DFT results

Calculations on lithium metathiogermanate in Imm2 with PBEsol yield a computed lowest direct band-gap energy E_dir of 1.317 eV.
Calculations on MgZnRb2F6 in Fm-3m with HSE06 yield a computed lowest direct band-gap energy E_dir of 8.045 eV.
Calculations on ordered In0.5Al2.5N2As in R3 (+0.8% biaxial strain parallel to (0001)) with GW (G0W0 from r2SCAN) yield a computed lowest direct band-gap energy E_dir of 2.700 eV.
With HSE06, we obtain for LuIn2AuO6 in P-1 a computed lowest direct band-gap energy E_dir of 3.385 eV, a G_VRH of 56.05 GPa, a modulus of elasticity (Hill average) of 144.8 GPa, a polycrystalline Poisson's ratio ν (Hill average) of 0.292, a longitudinal sound velocity vl (polycrystalline) of 4.595 km s⁻¹ and a shear sound speed (polycrystalline) of 2.492 km s⁻¹.
With HSE06, we obtain for BaScLiSSe2 in Cmcm (+1% biaxial strain parallel to (100)) a computed lowest direct band-gap energy E_dir of 2.413 eV, a total energy per atom referenced to zero strain of 1.542 meV/atom and a mean in-plane stress σ∥ (positive = tensile) of 1.044 GPa.
With HSE06, we obtain for InAl2N3 in P3m1 (+2.25% biaxial strain in the (10-10) plane) a computed lowest direct band-gap energy E_dir of 1.870 eV.
With HSE06, we obtain for SnZrSe4 in I-4 (cell parameters taken from SnGeSe4) a computed lowest direct band-gap energy E_dir of 2.208 eV.
Calculations on KIrS2 in P-3m1 (cell parameters taken from KIrSe2) with PBEsol0 yield a computed lowest direct band-gap energy E_dir of 3.138 eV.
With PBEsol, we obtain for LiC2O2 in C2/m a computed lowest direct band-gap energy E_dir of 2.491 eV.
Calculations on La3LuO6 in P3m1 with vdW-DF2 yield a computed lowest direct band-gap energy E_dir of 3.988 eV.
With vdW-DF-cx, we obtain for Na2Li2SrP2 in R-3m a computed lowest direct band-gap energy E_dir of 1.296 eV.
With DD-RSH-CAM, we obtain for Zn2SSe in R3m (+2% biaxial strain in the (0001) plane, other dimensions held) a computed lowest direct band-gap energy E_dir of 2.936 eV.